Calculated properties

formula  space group  case  method  remark  result  lab value
LiCl  P63mc  -  r2SCAN+rVV10  -  formation energy -2.11 eV per atom  LiCl (cubic, Fm-3m): formation enthalpy -408.4 kJ/mol (298 K)
antiperovskite Ca₃SbN  -  -  G0W0 from HSE06 with spin-orbit coupling  -  inversion energy by G0W0 (negative if inverted) 1.53 eV; margin of the class by G0W0 1.53 eV  -
ZrMo7  Im-3m  -  DFT-r2SCAN  -  volume 16.2 Å³ per atom  -
Cu₂Li₃O₄  C2/m, #12  -  DFT-r2SCAN  -  calculated band gap 0.00 eV  -
Ru₂Ba₂O₇  Fd3̄m, #227  -  DFT-r2SCAN  -  formation energy -1.74 eV per atom  -
Pt₆Sc₂B  R3̄m, #166  -  r2SCAN, harmonic  -  lowest optical phonon at Γ (negative if imaginary) by r2SCAN 68 cm⁻¹; highest phonon at Γ without the LO shift by r2SCAN 645 cm⁻¹; lowest phonon among the waves that double the cell (negative if imaginary) by r2SCAN 25 cm⁻¹; most imaginary phonon (negative, or 0 if there is none) by r2SCAN 0 cm⁻¹; top of the phonon spectrum by r2SCAN 667 cm⁻¹; mean phonon frequency by r2SCAN 175 cm⁻¹  -
YLa₃O₆  R3̄, #148  (213̄4) surface  DFT-r2SCAN  -  surface energy 0.98 J/m²  -
ZnFeRhO4  Imma  -  derived from the RPA on the spins' coupling (on r2SCAN+U's orbitals)  too small to rank the orders  lead of the best antiparallel order over parallel spins by the RPA 2 meV per magnetic atom  -